Calculated properties

layered hexagonal ZnO alloyed with Na and Ga (8.33% and 8.33% of the cation sublattice, respectively), flat layers imposed (0 GPa, Zn40Na4Ga4O48 quasirandom supercell, single configuration) was studied in HSE06 on r²SCAN+rVV10 geometries (remark: this method missed its lab check), where its theoretical electronic band gap (counting any defect levels) equals 2.48 eV.

Within rev-vdW-DF2, a 6-layer WSe2 film with AbA CaC AbA CaC AbA BcB layer stacking (stacking sequence read from the bottom up, capital letters denote anions) (remark: not checked against measurements) is found to have a theoretical electronic band gap of 1.04 eV.

wz-AlN:Be,Ti with 4.17% Be and 4.17% Ti as percentages of all cation sites (0 GPa, Al44Be2Ti2N48 quasirandom supercell, single configuration) was studied in hybrid DFT (HSE06) (remark: this method missed its lab check), where its theoretical electronic band gap (counting any defect levels) equals 4.48 eV.

Within HSE06 on r²SCAN+rVV10 geometries, layered hexagonal AlN alloyed with Mg and Hf (8.33% and 8.33% of the cation sublattice, respectively), flat layers imposed (lattice-matched in plane to wurtzite (0001), biaxially strained by +2%, one SQS supercell (Al40Mg4Hf4N48)) (remark: this method missed its lab check) is found to have a theoretical electronic band gap (counting any defect levels) of 3.14 eV.

Within hybrid DFT (HSE06), wurtzite ZnS with Cd on 50% of the cation sites (stress-free, one quasi-random Zn24Cd24S48 cell) (remark: this method missed its lab check) is found to have a theoretical electronic band gap (counting any defect levels) of 2.62 eV.

monolayer ZrS2 on a polar monolayer of α-In2Se3-type Al2Se3 (1×1 on 1×1 cells, the polar layer strained to fit, the polar layer's dipole towards ZrS2, which lies on its fourfold side) was studied in rev-vdW-DF2 (remark: not checked against measurements; rough, as the gap is nearly or fully closed; a negative gap means that bands overlap), where its theoretical electronic band gap equals -0.04 eV.

Within DFT (PBEsol), orthorhombic antipolar Hf0.5Zr0.5O2 (space group No. 61, Pbca) containing gallium on 9.38% and vanadium on 9.38% of its cation sites (0 GPa, Hf13Zr13Ga3V3O64 quasirandom supercell, single configuration) (remark: not checked against measurements) is found to have a theoretical electronic band gap (counting any defect levels) of 1.81 eV.

Within DFT (r2SCAN), tetragonal HfO2 (P42/nmc) with cation sites 3.12% occupied by Ca and O sites 1.56% vacant for compensation and 3.12% vacant uncompensated (0 GPa, Hf31CaO61 quasirandom supercell, single configuration) (remark: not checked against measurements; the tetragonal cell is distorted, and is tetragonal only on average) is found to have a theoretical electronic band gap (counting any defect levels) of 1.29 eV.

Within HSE06 on r²SCAN+rVV10 geometries, polar orthorhombic ZrO2 (space group 29) with cation-site Be at 3.12% and compensating O vacancies on 1.56% of the O sublattice ((001) film, +2% biaxial strain, Zr31BeO63 SQS cell, homogeneous polarization switching via Pbcm with O crossing the cation planes) is found to have a theoretical electronic band gap (at the transition state) of 4.35 eV.

Within HSE06 on r²SCAN+rVV10 geometries, rock salt ZnO with Si on 4.17% of the cation sites and compensating vacancies on 4.17% of the cation sites (stress-free, one quasi-random Zn44Si2O48 cell) (remark: this method missed its lab check) is found to have a theoretical electronic band gap (counting any defect levels) of 2.98 eV.

Within DFT (PBEsol), polar orthorhombic (Pca21) ZrO2 with La on 6.25% of the cation sites and compensating vacancies on 1.56% of the O sites (clamped to the polar phase's (001) plane at -2% biaxial strain, in its own lowest orientation, one quasi-random Zr30La2O63 cell) (remark: not checked against measurements) is found to have a theoretical electronic band gap (counting any defect levels) of 3.46 eV.

wurtzite ZnO doped with 4.17% Mn on the cation sites (0 GPa, Zn46Mn2O48 quasirandom supercell, single configuration) was studied in DFT (r2SCAN) (remark: the same calculation in HSE06 missed its lab check), where its theoretical electronic band gap (counting any defect levels) equals 0.34 eV.

layered hexagonal (held flat) GaN with Sr on 4.17% of the cation sites and Zr on 4.17% of the cation sites (stress-free, one quasi-random Ga44Sr2Zr2N48 cell) was studied in DFT (r2SCAN) (remark: the same calculation in HSE06 missed its lab check), where its theoretical electronic band gap (counting any defect levels) equals 1.72 eV.

zinc-blende-type GaN alloyed with Sr and Hf at cation fractions of 16.7% and 16.7%, respectively (0 GPa, Ga32Sr8Hf8N48 quasirandom supercell, single configuration) was studied in DFT (LDA) (remark: the same calculation in HSE06 missed its lab check), where its theoretical electronic band gap (counting any defect levels) equals 1.30 eV.

rock-salt-structured BaO with Ba-site Mg substitution (2 in 16 f.u.) (SG Cm, 1 SQS cell, unstressed) was studied in r²SCAN+rVV10 (remark: not checked against measurements), where its theoretical electronic band gap equals 2.78 eV.

the flat-layered hexagonal phase of BeO, with out-of-plane buckling not allowed (at zero stress) was studied in HSE06 on r²SCAN+rVV10 geometries (remark: this method missed its lab check), where its theoretical electronic band gap equals 7.84 eV.

Within DFT (r2SCAN), the antipolar Pbca polymorph of ZrO2 containing 12.5% gadolinium in its cation sublattice and 6.25% fluorine in its anion sublattice (0 GPa, Zr28Gd4O60F4 quasirandom supercell, single configuration) (remark: not checked against measurements; 4f levels left out) is found to have a theoretical electronic band gap (counting any defect levels) of 4.31 eV.

Within HSE06 on r²SCAN+rVV10 geometries, Pca2₁ Hf0.5Zr0.5O2 with Sc on 3.12% and P on 3.12% of the cation sites (no applied stress, one quasirandom Hf15Zr15ScPO64 supercell, lowest-energy route found for polarity inversion of 32 f.u., path unconstrained) is found to have a theoretical electronic band gap (at the transition state) of 5.61 eV.

Within HSE06 on r²SCAN+rVV10 geometries, perovskite-structured KNbO3 ((110) epitaxial film, -2% in-plane biaxial strain, Amm2 (No. 38)) (remark: not checked against measurements) is found to have a theoretical electronic band gap of 3.30 eV.

Pca2₁ HfO2 with La on 3.12% and P on 3.12% of the cation sites (σ = 0, one Hf30LaPO64 SQS supercell, coherent polarization reversal with polar/spacer layer exchange) was studied in HSE06 on r²SCAN+rVV10 geometries (remark: another path to the same state is lower), where its theoretical electronic band gap (at the transition state) equals 5.52 eV.

Within r²SCAN+rVV10, cation-anion co-doped m-HfO2 (P21/c), Sc on 6.25% of cation sites, H on 3.12% of anion sites (0 GPa, Hf30Sc2O62H2 quasirandom supercell, single configuration) (remark: not checked against measurements) is found to have a theoretical electronic band gap (counting any defect levels) of 4.65 eV.

Sn-substituted perovskite SrHfO3 (4 Sn on Hf sites per 8 formula units) (one SQS supercell relaxed to zero stress, P-1 symmetry) was studied in DD-PBE0 on r²SCAN+rVV10 geometries (remark: not checked against measurements), where its theoretical electronic band gap equals 5.58 eV.

wurtzite AlN with Ca on 16.7% of the cation sites and Si on 16.7% of the cation sites ((0001) film at 0% biaxial strain, one quasi-random Al32Ca8Si8N48 cell) was studied in HSE06 on r²SCAN+rVV10 geometries (remark: this method missed its lab check), where its theoretical electronic band gap (counting any defect levels) equals 3.68 eV.

Nd-doped orthorhombic Pbcn HfO2 with 6.25% of cation sites doped and charge-compensating O vacancies on 1.56% of O sites (lattice-matched to the polar phase's (111) plane under +2% biaxial strain, own minimum-energy orientation, cation disorder from a single Hf30Nd2O63 SQS) was studied in DFT (r2SCAN) (remark: not checked against measurements; 4f levels left out), where its theoretical electronic band gap (counting any defect levels) equals 3.93 eV.